First-principles data

According to r²SCAN+rVV10, a trigonal BaMg2P2 (0001)/trigonal MgAl2C2 (0001) stack, lattice match 2 has an interface separation energy of 0.848 J m-2, a shortest interatomic distance across the interface of 2.28 Å and an interface dipole of -0.228 eV.
At the r²SCAN+rVV10 level, an orthorhombic Co2Si (100)/monoclinic Ca3V2O8 (100) stack (remark: this method failed a lab check: work of separation) shows an interface separation energy of 1.67 J m-2.
At the r²SCAN+rVV10 level, a cubic TiC (100)/monoclinic Ba3As14 (001) stack (remark: this method failed a lab check: work of separation) shows an interface separation energy of 0.688 J m-2.
At the r²SCAN+rVV10 level, a cubic Ag (110)/orthorhombic FeAl6 (001) stack shows an interface separation energy of 2.40 J m-2, a shortest interatomic distance across the interface of 2.49 Å and a contact potential of 0.136 eV.
At the r²SCAN+rVV10 level, a trigonal PtSe2 (0001)/cubic K2S (111) stack (remark: this method failed a lab check: work of separation) shows an interface separation energy of 0.284 J m-2.
At the r²SCAN+rVV10 level, a tetragonal CoPt (101)/monoclinic Y2SiO5 (11-1) stack (remark: this method failed a lab check: work of separation) shows an interface separation energy of 1.23 J m-2.
At the r²SCAN+rVV10 level, bilayer TaCoTe3 (remark: this method failed a lab check: work of separation) shows a separation work of 0.327 J m-2.
At the r²SCAN+rVV10 level, a TaN (10-10) [P-6m2]/cubic InP (110) stack (remark: this method failed a lab check: work of separation) shows an interface separation energy of 0.530 J m-2.
At the r²SCAN+rVV10 level, P4/mmm TiAl(101) on Cmcm Hf3AlN(001) shows an interface separation energy of 3.23 J m-2, a shortest interatomic distance across the interface of 2.56 Å and a contact potential of 0.387 eV.
At the r²SCAN+rVV10 level, a hexagonal LaGa2 (0001)/cubic LaAlO3 (110) stack (remark: this method failed a lab check: work of separation) shows an interface separation energy of 1.53 J m-2.
At the r²SCAN+rVV10 level, a trigonal Ge2As2Te5 (0001)/rhombohedral Al2O3 (01-12) stack, lattice match 2 shows an interface separation energy of 0.408 J m-2, a shortest interatomic distance across the interface of 3.06 Å and an interface dipole of -0.271 eV.
According to r²SCAN+rVV10, a tetragonal TiAlN2 (001) [rock salt (100)]/tetragonal NbIr (101) stack has an interface separation energy of 3.67 J m-2, a shortest interatomic distance across the interface of 2.38 Å and a contact potential of -2.79 eV.
At the r²SCAN+rVV10 level, a hexagonal Mg (10-10)/cubic TaN (100) stack shows an interface separation energy of 1.55 J m-2, a shortest interatomic distance across the interface of 2.16 Å and a contact potential of 0.533 eV.
According to r²SCAN+rVV10, Fm-3m SrCl2(111) on P63/mmc MoSe2(0001) has an interface separation energy of 0.202 J m-2, a shortest interatomic distance across the interface of 3.34 Å and an interface dipole of 0.0858 eV.
At the r²SCAN+rVV10 level, a cubic Cu (110)/cubic PtAs2 (110) stack, lattice match 2 (remark: this method failed a lab check: work of separation) shows an interface separation energy of 2.39 J m-2.
According to r²SCAN+rVV10, Pm-3m ScPt(110) on P-6m2 WC(10-11) has an interface separation energy of 3.34 J m-2, a shortest interatomic distance across the interface of 2.39 Å and a contact potential of -0.513 eV.